amorphous In-Ga-Zn oxide (In:Ga:Zn = 1:3:2), Ga atom (bonded to 4 O; 3.68 Å from the defect) at an O vacancy with one H 2.5 Å away (charge -1; as H on metal; the missing O was bonded to 2 In, 1 Ga and 1 Zn; the metals nearest to the vacant site are In at 1.8 Å, In at 1.9 Å, Ga at 2.3 Å, Zn at 2.5 Å and Zn at 3.7 Å) / r2SCAN (remark: not checked against measurements; a learned potential made the glass; metals trap two of the electrons, and in HSE06 such forms are almost never as stable as charge +1; without the cell's charged background, about 0.2 eV higher per unit of positive charge; with the core hole its sign may differ) / initial-state Ga 1s core-level shift (CLS) from the mean Ga binding energy in the defect-free film: 0.32 eV / initial-state Ga 1s core-level binding energy shift relative to the same atom in the defect-free structure: 0.22 eV
non-crystalline Ga-Zn oxide of metal composition Ga:Zn = 1:5, Ga atom (bonded to 4 O; 3.38 Å from the defect) at an O vacancy holding two H (charge 0; as two H on metals; the missing O was bonded to 2 Ga and 1 Zn; nearest metals Ga at 1.8 Å, Zn at 2.0 Å, Ga at 2.8 Å, Zn at 3.2 Å and Zn at 3.3 Å) / r2SCAN (remark: such values missed their lab check; a learned potential made the glass; includes a lasting rearrangement of the glass) / ⁷¹Ga quadrupolar coupling constant C_Q: 9.2 MHz / EFG tensor asymmetry: 0.87
germanium-I, (V_Ge + In_Ge) complex, at the measured lattice, charge 0, spin 1/2, about C2h symmetry, nucleus: Ge with 3 Ge at 2.45 to 2.49 Å and 1 In at 2.90 Å, 3.8 Å from the atom with the most spin, mean of 4 alike / HSE06 (remark: probably depends on the cell's size; sensitive to the k-mesh; rough, as it's sensitive to the k-mesh; the isotropic part lacks core polarization) / ⁷³Ge isotropic HF parameter a: -11.9 MHz / anisotropic ⁷³Ge hyperfine coupling constant b (A∥ = a + 2b): -1.79 MHz
near-interface Si dangling bond (three N neighbours) with an extra Br, Si3N4 on polar-face GaN, a-Si3N4/GaN(000-1) N-face, interface 2, 1.0 Å into the a-Si3N4 / HSE06 (remark: one site in one model; shallow levels aren't counted; a lower structure may be missing; the passivant doesn't stay bonded at the defect; the defect moves or rebonds away from this site; a nearby site is lower; a lower state of another sort isn't counted; its rebonding leaves an atom further out short of a bond) / charge state with minimum formation energy at the GaN VBM: 2 e / lowest-energy charge state with the Fermi level at the GaN CBM: 0.00 e
clean (001)-oriented C54 TiSi2 surface, F atom (bonded to Si, and to Ti of the surface) of intact adsorbed SiF2, at a coverage of 0.64/nm² / PBEsol ΔSCF on r²SCAN+rVV10 geometries (remark: not checked against measurements; the thin slab distorts; the surface is metastable, as it has a lower form; a bond of the surface opens) / BE(F 1s) + Φ(adsorbate-free surface) − BE(F 1s, F bonded to Si in SiF2 gas): -3.39 eV
bare α-Al2O3(0001), Si atom (in C2H6ClSi; bonded to 2 C and Cl, and to O of the surface) of reacted SiMe2Cl2 (split into C2H6ClSi (on O) and Cl (on Al)), coverage 0.73 per nm² / r²SCAN ΔSCF on r²SCAN+rVV10 geometries (remark: its lab check passed, but had no case like this; other products may be lower) / E_B(Si 2p3/2) (adsorbate-free surface E_vac = 0, calibrated to one experimental line): 106.85 eV
aqueous V-O scission with OH⁻ as the etching species (VO(OH)2-OVO(OH)2 cluster for V2O5), hydrolysis reaction, 3 additional explicit waters, etchant concentration 1 mol/L / ωB97M-V/C-PCM//B3LYP-D4 (remark: this method missed its lab check; includes the metal's uptake of water; the metal may hold too few waters; forms with a further bridge, which can be much lower, were left out) / free energy of the product complex with respect to the isolated reactants at 25 °C: -48.9 kJ/mol
bare Ir(111), ordered monolayer of the thiol C6H5F9S (R-SH → RS* + ½ H2, R = 1H,1H,2H,2H-perfluorohexyl), 3.14 molecules per nm², 2 per cell / optB88-vdW on rev-vdW-DF2 geometries (remark: not checked against measurements; noisy by about 0.05 eV) / Φ_bare: 5.78 eV
loss of one Br atom from adsorbed BBr2 to the Mo(110) surface, leaving BBr* and Br* / harmonic transition-state theory on RPBE//rev-vdW-DF2 (remark: no saddle, as the path falls straight to the products; a reactant or product has no intact minimum) / log10 of the reverse reaction rate per site in s⁻¹ at unit coverages and 300 °C: 0.8
C in Fd-3m, Be on C's site next to a vacancy of C, charge -3, spin 1/2, about Cs symmetry, nucleus: C with 3 C at 1.51 to 1.53 Å and 1 Be at 1.78 Å, 2.96 Å from the atom with the most spin, mean of 2 alike / HSE06 / isotropic ¹³C hyperfine coupling constant: 41.8 MHz / b(¹³C) (where A∥ = a + 2b): 7.11 MHz / integrated spin magnetization in the atom's Voronoi volume: 0.060 electrons / atomic s spin population ρ_s (PAW sphere): 0.007 electrons / local p-channel spin population (PAW-sphere projection): 0.038 electrons
CH3CH2I* → CH2CH2I* + H* on Ru(0001) precovered with 2.9 CH2CHCH2/nm², surface cell area 1.02 nm² / r²SCAN+rVV10//rev-vdW-DF2 (remark: the same calculation in rev-vdW-DF2 missed its lab check on clean surfaces' barriers; the clean surface's value is doubtful) / change in apparent activation energy relative to the clean surface, both measured from the gas phase: 1.08 eV
orthorhombic disilicon dinitride oxide (Si2N2O) in Cmc2_1, #36, carbon interstitial migration, path: the lowest for long-range travel along one line, charge -2 / r2SCAN (remark: not checked against measurements) / E_mig: 2.19 eV
polar o-ZrO2 with 6.25% of the cations replaced by Ga and 1.56% of the O sites left vacant as compensation, film orientation (001), biaxial strain 0%, one Zr30Ga2O63 SQS, switching path: uniform, via Pbcm, oxygen through the cation planes / r²SCAN+rVV10 / average anion displacement relative to the cations: 0.763 Å / effective charge of an anion over its travel: -2.01 e
cubic copper (Cu) in Fm-3m, #225, atomic bromine adsorbed on the (100) surface, step-site Br bonded to 1 edge Cu, non-reconstructed (9 -1 1) slab, steps ∥ [011], 11.4 Å terraces, 7.6 Å of step per adsorbate / PBEsol / vertical position with respect to the bulk-terminated step edge (positive upward): 1.85 Å / lateral distance from the unrelaxed step edge (positive towards the lower terrace): 1.13 Å / shortest bromine-copper distance: 2.24 Å
cubic metallic rhodium (Rh) in Fm-3m, #225, (7 5 -1) face, off-cut from (110), not reconstructed / r²SCAN+rVV10 on rescaled PBEsol geometries (remark: not checked against measurements; run without spin, though a magnetic state lies lower) / surface energy γ: 3.10 J/m²
V_O–H complex near the m-HfO2(001)/a-SiO2 interface, 5.9 Å from interface 1 in m-HfO2 / HSE06 (remark: one site in one model) / M_tot (spin) for charge state 0: 1 μ_B / length of the shortest bond formed by the H atom, with Hf, charge state 0: 2.096 Å / IAO partial charge on H (charge state 0): -0.32 e / largest local magnetic moment by Hirshfeld analysis, on Hf, charge state 0: 0.39 μ_B
non-crystalline In-Zn oxide of metal composition In:Zn = 1:3, In atom (with a share of the trapped electrons; neighbours O at 2.15, 2.15, 2.23 and 2.34 Å; nearest metal Zn at 2.70 Å; 2.08 Å from the defect) at an O vacancy (charge 0; the missing O was bonded to 2 In and 1 Zn; nearest metals Zn at 1.2 Å, In at 1.9 Å, In at 2.1 Å, Zn at 3.2 Å and Zn at 3.4 Å) / r2SCAN (remark: a learned potential made the glass) / additional s electron count in the atom's sphere compared with its defect-free value: 0.10
InGaZnO4 in P2/m, Al on Zn's site next to Li on Zn's site, Ga and Zn ordered in rows, charge +1, spin 1/2, about C1 symmetry, nucleus: Li with 4 O at 1.92 to 2.04 Å, part of the defect, 2.01 Å from the atom with the most spin / r²SCAN on HSE06 geometries / ⁷Li isotropic hyperfine coupling constant: -2.87 MHz / ⁷Li dipolar hyperfine coupling T (A∥ = a_iso + 2T): 2.20 MHz / ⁷Li quadrupolar coupling constant C_Q: -0.12 MHz / integrated spin magnetization in the atom's Voronoi volume: -0.005 electrons
β-gallia in C2/m, #12, (Zr_Ga + Li_Ga) complex, ground-state configuration in each charge state / DD-r²SCAN (remark: not checked against measurements) / lowest of the three principal elastic dipole components, charge -1, Fermi level pinned to the VBM (positive = lattice dilation): 12.7 eV / median eigenvalue of P_ij for q = -1 and E_F = E_v (positive = lattice expansion): 13.2 eV / P_max(q = -1, E_F = E_VBM), largest eigenvalue of the elastic dipole tensor (positive = expansion): 14.7 eV
amorphous In-Ga-Zn oxide (In:Ga:Zn = 5:1:6), Zn atom (neighbours O at 1.92, 2.02 and 2.04 Å; H at 1.63 Å; nearest metal Zn at 2.91 Å; 1.63 Å from the defect) at interstitial H (charge -1; as H on metal; nearest metals Zn at 1.6 Å, Zn at 1.9 Å, In at 2.0 Å, Zn at 2.2 Å and In at 3.4 Å) / LAK on r²SCAN geometries (remark: such values missed their lab check; a learned potential made the glass; usually not the lowest form at this charge; the sign means little, as η is near 1) / ⁶⁷Zn C_Q: 26.4 MHz / EFG tensor asymmetry: 0.95
structurally amorphous Ta48N12O40, generated by melt quenching / PBEsol (remark: not fully relaxed; a learned potential made the glass) / density of states at the Fermi level: 0.30 states/(eV atom)
the aqueous conversion of [La(H3SiO4)(OH)(H2O)6]⁺ (square antiprismatic, singlet, ligand bound by 1 O, protonated at O ×3) to [La(H3SiO4)(OH)(H2O)4]⁺ (octahedral, singlet, ligand bound by 1 O, protonated at O ×3), balanced by liquid water; ligand, in any protonation state: silicate / r²SCAN-D4/SMD//B3LYP-D4 with no outer waters (remark: not checked against measurements) / standard-state Gibbs free energy change (25 °C): 25.8 kJ/mol
intermediate of the gas-phase ligand exchange Hf(N(CH3)2)4 + SiH2Cl2 → Hf(N(CH3)2)3Cl + SiH2ClN(CH3)2, singlet, with both the reactant and the product bonds / r²SCAN-D4//ωB97X-D3(BJ) (remark: not checked against measurements) / ΔH_298 with respect to the isolated reactants: -51.0 kJ/mol
monoclinic zirconium oxide in P2_1/c, #14, (N_O + C_O) complex, charge +2, spin 1/2, on the O site with 3 Zr at a mean 2.09 Å and the O site with 3 Zr at a mean 2.09 Å, about C1 symmetry, nucleus: O with 4 Zr at 2.12 to 2.37 Å, 3.53 Å from the atom with the most spin / r²SCAN on HSE06 geometries (remark: in a test radical the isotropic part was over 25% off the all-electron value) / isotropic hyperfine interaction with the oxygen-17 nucleus: -5.68 MHz / uniaxial hyperfine constant b of the oxygen-17 nucleus (A∥ = a + 2b): -1.69 MHz